Simulation summary

EuTiN2 (space group Pmmn)
functional: r2SCAN
net magnetic moment: 1.74 μB per atom

La3Pt4Cu4 (space group Immm)
functional: r2SCAN
net magnetic moment: 0.00 μB per atom

Cs2SrF4 (space group I4/mmm)
functional: r2SCAN+rVV10
formation energy: -3.48 eV per atom

Bi(IO3)2Cl (space group P-3)
functional: vdW-DF3-opt2
density: 5.18 g/cm³
energy above competing phases: 107 meV/atom